{"formula": "Ba4SbTe2I", "sg": "P2/m, no. 10", "xc": "r²SCAN+rVV10", "main component Vzz of the EFG tensor at Sb [×10²¹ V/m²]": 3.56, "EFG asymmetry (Sb)": 0.14, "unsigned quadrupole coupling constant (QCC) of Sb [MHz]": 46.8, "highest nuclear quadrupole resonance frequency of antimony [MHz]": 14.0, "main component Vzz of the EFG tensor at I [×10²¹ V/m²]": -5.16, "EFG asymmetry (I)": 0.21}
{"formula": "KTlBaF6", "sg": "P-31c", "xc": "DFT (r2SCAN)", "main component Vzz of the EFG tensor at Ba [×10²¹ V/m²]": 4.05, "EFG asymmetry (Ba)": 0.00, "unsigned quadrupole coupling constant (QCC) of Ba [MHz]": 23.1, "highest nuclear quadrupole resonance frequency of barium [MHz]": 11.6, "main component Vzz of the EFG tensor at F [×10²¹ V/m²]": 9.47, "EFG asymmetry (F)": 0.10}
{"formula": "CuCa2Si", "sg": "Amm2, no. 38", "xc": "DFT (r2SCAN)", "main component Vzz of the EFG tensor at Cu [×10²¹ V/m²]": -6.93, "EFG asymmetry (Cu)": 0.42, "unsigned quadrupole coupling constant (QCC) of Cu [MHz]": 36.9, "highest nuclear quadrupole resonance frequency of copper [MHz]": 19.0, "main component Vzz of the EFG tensor at Si [×10²¹ V/m²]": 2.63, "EFG asymmetry (Si)": 0.28}
{"formula": "TiV2Pd", "sg": "Ama2", "xc": "DFT (r2SCAN)", "main component Vzz of the EFG tensor at Ti [×10²¹ V/m²]": 3.80, "EFG asymmetry (Ti)": 0.15, "unsigned quadrupole coupling constant (QCC) of Ti [MHz]": 22.7, "highest nuclear quadrupole resonance frequency of titanium [MHz]": 4.86, "main component Vzz of the EFG tensor at Pd [×10²¹ V/m²]": -1.03, "EFG asymmetry (Pd)": 0.56}
{"formula": "LaBaTe4", "sg": "C2/m, no. 12", "xc": "r²SCAN+rVV10", "main component Vzz of the EFG tensor at Ba [×10²¹ V/m²]": -4.46, "EFG asymmetry (Ba)": 0.52, "unsigned quadrupole coupling constant (QCC) of Ba [MHz]": 25.5, "highest nuclear quadrupole resonance frequency of barium [MHz]": 13.3, "main component Vzz of the EFG tensor at La [×10²¹ V/m²]": -0.96, "EFG asymmetry (La)": 0.52}
{"formula": "CoRhAs", "sg": "Pnma", "xc": "DFT (r2SCAN)", "main component Vzz of the EFG tensor at Co [×10²¹ V/m²]": -1.99, "EFG asymmetry (Co)": 0.52, "unsigned quadrupole coupling constant (QCC) of Co [MHz]": 20.2, "highest nuclear quadrupole resonance frequency of cobalt [MHz]": 4.20, "main component Vzz of the EFG tensor at Rh [×10²¹ V/m²]": 2.72, "EFG asymmetry (Rh)": 0.70}
{"formula": "ReGd3O8", "sg": "P2_1/c, no. 14", "xc": "DFT (r2SCAN)", "main component Vzz of the EFG tensor at Re [×10²¹ V/m²]": 11.3, "EFG asymmetry (Re)": 0.75, "unsigned quadrupole coupling constant (QCC) of Re [MHz]": 532, "highest nuclear quadrupole resonance frequency of rhenium [MHz]": 147}
{"formula": "CuPdScSi2", "sg": "I-4m2, no. 119", "xc": "DFT (r2SCAN)", "main component Vzz of the EFG tensor at Si [×10²¹ V/m²]": 0.30, "EFG asymmetry (Si)": 0.94}
{"formula": "YSbS", "sg": "I4/mmm, no. 139", "xc": "DFT (r2SCAN)", "main component Vzz of the EFG tensor at Y [×10²¹ V/m²]": -2.59, "EFG asymmetry (Y)": 0.00, "main component Vzz of the EFG tensor at Sb [×10²¹ V/m²]": -34.6, "EFG asymmetry (Sb)": 0.05, "unsigned quadrupole coupling constant (QCC) of Sb [MHz]": 454, "highest nuclear quadrupole resonance frequency of antimony [MHz]": 136}
{"formula": "PdCa4N2", "sg": "Cmcm, no. 63", "xc": "DFT (r2SCAN)", "main component Vzz of the EFG tensor at N [×10²¹ V/m²]": 1.53, "EFG asymmetry (N)": 0.26, "unsigned quadrupole coupling constant (QCC) of N [MHz]": 0.756, "highest nuclear quadrupole resonance frequency of nitrogen [MHz]": 0.617}
{"formula": "Ga2SrTe4", "sg": "Cccm, no. 66", "xc": "r²SCAN+rVV10", "main component Vzz of the EFG tensor at Sr [×10²¹ V/m²]": 1.88, "EFG asymmetry (Sr)": 0.61, "unsigned quadrupole coupling constant (QCC) of Sr [MHz]": 13.8, "highest nuclear quadrupole resonance frequency of strontium [MHz]": 2.24, "main component Vzz of the EFG tensor at Ga [×10²¹ V/m²]": -0.91, "EFG asymmetry (Ga)": 0.62}
{"formula": "Li2UO4", "sg": "Pnma", "xc": "DFT (r2SCAN)", "main component Vzz of the EFG tensor at U [×10²¹ V/m²]": 42.3, "EFG asymmetry (U)": 0.17}
{"formula": "Ag4AsSe3", "sg": "Cc, no. 9", "xc": "DFT (r2SCAN)", "main component Vzz of the EFG tensor at As [×10²¹ V/m²]": -17.2, "EFG asymmetry (As)": 0.70, "unsigned quadrupole coupling constant (QCC) of As [MHz]": 129, "highest nuclear quadrupole resonance frequency of arsenic [MHz]": 69.6}
{"formula": "MgCaSrSbAs", "sg": "Cmc2_1, no. 36", "xc": "r²SCAN+rVV10", "main component Vzz of the EFG tensor at Sr [×10²¹ V/m²]": 4.41, "EFG asymmetry (Sr)": 0.37, "unsigned quadrupole coupling constant (QCC) of Sr [MHz]": 32.5, "highest nuclear quadrupole resonance frequency of strontium [MHz]": 5.36, "main component Vzz of the EFG tensor at Ca [×10²¹ V/m²]": 1.17, "EFG asymmetry (Ca)": 0.67}
{"formula": "C13H24N2O", "sg": "P2/c, no. 13", "xc": "r²SCAN+rVV10", "main component Vzz of the EFG tensor at O [×10²¹ V/m²]": 11.8, "EFG asymmetry (O)": 0.99, "unsigned quadrupole coupling constant (QCC) of O [MHz]": 7.29, "highest nuclear quadrupole resonance frequency of oxygen [MHz]": 1.93, "main component Vzz of the EFG tensor at N [×10²¹ V/m²]": -9.36, "EFG asymmetry (N)": 0.24}
{"formula": "NbLi4O4", "sg": "I4/m, no. 87", "xc": "DFT (r2SCAN)", "main component Vzz of the EFG tensor at Li [×10²¹ V/m²]": 0.17, "EFG asymmetry (Li)": 0.09, "unsigned quadrupole coupling constant (QCC) of Li [MHz]": 0.160, "highest nuclear quadrupole resonance frequency of lithium [MHz]": 0.080, "main component Vzz of the EFG tensor at Nb [×10²¹ V/m²]": 43.3, "EFG asymmetry (Nb)": 0.00}
{"formula": "Cd2GeBr6", "sg": "P-31m, no. 162", "xc": "r²SCAN+rVV10", "main component Vzz of the EFG tensor at Cd [×10²¹ V/m²]": 0.60, "EFG asymmetry (Cd)": 0.00, "main component Vzz of the EFG tensor at Ge [×10²¹ V/m²]": 0.76, "EFG asymmetry (Ge)": 0.00, "unsigned quadrupole coupling constant (QCC) of Ge [MHz]": 3.61, "highest nuclear quadrupole resonance frequency of germanium [MHz]": 0.602}
{"formula": "ZnTi2N", "sg": "Cmcm, no. 63", "xc": "DFT (r2SCAN)", "main component Vzz of the EFG tensor at Zn [×10²¹ V/m²]": 4.64, "EFG asymmetry (Zn)": 0.10, "unsigned quadrupole coupling constant (QCC) of Zn [MHz]": 13.7, "highest nuclear quadrupole resonance frequency of zinc [MHz]": 4.10, "main component Vzz of the EFG tensor at N [×10²¹ V/m²]": -0.35, "EFG asymmetry (N)": 0.49}
{"formula": "Na2MgHf2S6", "sg": "C2/m", "xc": "DFT (r2SCAN)", "main component Vzz of the EFG tensor at Na [×10²¹ V/m²]": -0.32, "EFG asymmetry (Na)": 0.05, "unsigned quadrupole coupling constant (QCC) of Na [MHz]": 0.797, "highest nuclear quadrupole resonance frequency of sodium [MHz]": 0.399, "main component Vzz of the EFG tensor at Mg [×10²¹ V/m²]": -0.45, "EFG asymmetry (Mg)": 0.03}
{"formula": "Mn9Fe4Ga11", "sg": "Cmmm", "xc": "DFT (r2SCAN)", "main component Vzz of the EFG tensor at Fe [×10²¹ V/m²]": -3.76, "EFG asymmetry (Fe)": 0.24}
{"formula": "La2NF2", "sg": "P-3m1, no. 164", "xc": "r²SCAN+rVV10", "main component Vzz of the EFG tensor at La [×10²¹ V/m²]": -0.31, "EFG asymmetry (La)": 0.00, "unsigned quadrupole coupling constant (QCC) of La [MHz]": 1.54, "highest nuclear quadrupole resonance frequency of lanthanum [MHz]": 0.331, "main component Vzz of the EFG tensor at N [×10²¹ V/m²]": 0.12, "EFG asymmetry (N)": 0.00}
{"formula": "Pa2Pd2PbS6", "sg": "P-1, no. 2", "xc": "DFT (r2SCAN)", "main component Vzz of the EFG tensor at Pb [×10²¹ V/m²]": 9.40, "EFG asymmetry (Pb)": 0.64, "main component Vzz of the EFG tensor at Pa [×10²¹ V/m²]": 13.4, "EFG asymmetry (Pa)": 0.56}
{"formula": "KVO6HP", "sg": "Pbca, no. 61", "xc": "DFT (r2SCAN)", "main component Vzz of the EFG tensor at K [×10²¹ V/m²]": 1.41, "EFG asymmetry (K)": 0.85, "unsigned quadrupole coupling constant (QCC) of K [MHz]": 2.05, "highest nuclear quadrupole resonance frequency of potassium [MHz]": 1.14, "main component Vzz of the EFG tensor at V [×10²¹ V/m²]": -5.72, "EFG asymmetry (V)": 0.42}
{"formula": "SrFeBP2O8(OH)2", "sg": "C2/c", "xc": "r²SCAN+U", "main component Vzz of the EFG tensor at Sr [×10²¹ V/m²]": -1.97, "EFG asymmetry (Sr)": 0.80, "unsigned quadrupole coupling constant (QCC) of Sr [MHz]": 14.6, "highest nuclear quadrupole resonance frequency of strontium [MHz]": 2.30, "main component Vzz of the EFG tensor at Fe [×10²¹ V/m²]": 1.53, "EFG asymmetry (Fe)": 0.79}
{"formula": "Cu7Si2", "sg": "P-3m1, no. 164", "xc": "DFT (r2SCAN)", "main component Vzz of the EFG tensor at Si [×10²¹ V/m²]": 0.25, "EFG asymmetry (Si)": 0.00}
{"formula": "PuBiNa2S4", "sg": "P2/m, no. 10", "xc": "DFT (r2SCAN)", "main component Vzz of the EFG tensor at Bi [×10²¹ V/m²]": 4.52, "EFG asymmetry (Bi)": 0.50, "unsigned quadrupole coupling constant (QCC) of Bi [MHz]": 46.1, "highest nuclear quadrupole resonance frequency of bismuth [MHz]": 7.52}
{"formula": "Zn3Ba2Si", "sg": "Fmmm, no. 69", "xc": "DFT (r2SCAN)", "main component Vzz of the EFG tensor at Si [×10²¹ V/m²]": -0.53, "EFG asymmetry (Si)": 0.86}
{"formula": "BaCsPTe4", "sg": "P2_1/m, no. 11", "xc": "r²SCAN+rVV10", "main component Vzz of the EFG tensor at Cs [×10²¹ V/m²]": -5.99, "EFG asymmetry (Cs)": 0.47, "unsigned quadrupole coupling constant (QCC) of Cs [MHz]": 0.497, "highest nuclear quadrupole resonance frequency of cesium [MHz]": 0.104, "main component Vzz of the EFG tensor at Ba [×10²¹ V/m²]": -6.37, "EFG asymmetry (Ba)": 0.12}
{"formula": "Ga3Ru2Ba", "sg": "Cmcm, no. 63", "xc": "DFT (r2SCAN)", "main component Vzz of the EFG tensor at Ba [×10²¹ V/m²]": -15.8, "EFG asymmetry (Ba)": 0.66, "unsigned quadrupole coupling constant (QCC) of Ba [MHz]": 90.3, "highest nuclear quadrupole resonance frequency of barium [MHz]": 48.3, "main component Vzz of the EFG tensor at Ru [×10²¹ V/m²]": -9.48, "EFG asymmetry (Ru)": 0.39}
{"formula": "AlRuNiSc", "sg": "Pmmm, no. 47", "xc": "DFT (r2SCAN)", "main component Vzz of the EFG tensor at Sc [×10²¹ V/m²]": -2.30, "EFG asymmetry (Sc)": 0.50, "unsigned quadrupole coupling constant (QCC) of Sc [MHz]": 12.2, "highest nuclear quadrupole resonance frequency of scandium [MHz]": 2.55, "main component Vzz of the EFG tensor at Ni [×10²¹ V/m²]": -1.92, "EFG asymmetry (Ni)": 0.63}
{"formula": "TlCs2Sb2Cl9", "sg": "P-3m1, no. 164", "xc": "r²SCAN+rVV10", "main component Vzz of the EFG tensor at Cs [×10²¹ V/m²]": 0.99, "EFG asymmetry (Cs)": 0.00, "unsigned quadrupole coupling constant (QCC) of Cs [MHz]": 0.082, "highest nuclear quadrupole resonance frequency of cesium [MHz]": 0.018, "main component Vzz of the EFG tensor at Tl [×10²¹ V/m²]": 1.03, "EFG asymmetry (Tl)": 0.00}
{"formula": "Mg2PtBi", "sg": "P4/mmm", "xc": "DFT (r2SCAN)", "main component Vzz of the EFG tensor at Mg [×10²¹ V/m²]": 0.91, "EFG asymmetry (Mg)": 0.00, "unsigned quadrupole coupling constant (QCC) of Mg [MHz]": 4.36, "highest nuclear quadrupole resonance frequency of magnesium [MHz]": 1.31, "main component Vzz of the EFG tensor at Bi [×10²¹ V/m²]": -24.5, "EFG asymmetry (Bi)": 0.00}